First-principles data

* SnSi2O6 (C2/c): r²SCAN incompressibility 109 GPa
* MoZrN (P4/nmm): r²SCAN incompressibility 261 GPa
* CuGeSiP3 (Cm): PBEsol incompressibility 97 GPa
* Hf3Ba4O10 (I4/mmm): r²SCAN incompressibility 143 GPa
* FeDyO3 orthoferrite: r2SCAN+U incompressibility 197 GPa
* Mn4YSi2 (Cmmm): r²SCAN incompressibility 96 GPa
* La3SrTe4 (Cmmm): r2SCAN+rVV10 incompressibility 54 GPa
* PbMg8 (I4/mmm): r²SCAN incompressibility 40 GPa
* Co4Mn3Si (I4/mmm): r²SCAN incompressibility 220 GPa
* GeO2 (P-31m): r²SCAN incompressibility 256 GPa [measured: GeO2 (rutile, P42/mnm): bulk modulus 265 GPa]
* CuPt4NiFe2 (P4mm): r²SCAN incompressibility 220 GPa
* Zn4CdO5 (Cmc21): r²SCAN incompressibility 139 GPa
* RuVP2 (P21/m): r²SCAN incompressibility 146 GPa
* C15 Al2Tm: r²SCAN incompressibility 90 GPa
* tapiolite Ta2FeO6: r²SCAN incompressibility 206 GPa
* Ir5TiSc2B2 (P4/mbm): PBEsol incompressibility 256 GPa
* Cd4Cu7Ge (P-1): r²SCAN incompressibility 108 GPa
* Cu3ErSe3 (P-31m): r²SCAN incompressibility 73 GPa
* Ni2CuO4 (P-1): r²SCAN incompressibility 151 GPa
* La3Ge2Si2 (C2/m): r²SCAN incompressibility 71 GPa
* Mg3V2O8 (Cmce): r2SCAN+rVV10 incompressibility 123 GPa
* Ta5Ni8 (R-3m): r²SCAN incompressibility 231 GPa
* Mo6Ta5Hf (Immm): r²SCAN incompressibility 224 GPa
* Ta4NaO8 (Cm): r²SCAN incompressibility 182 GPa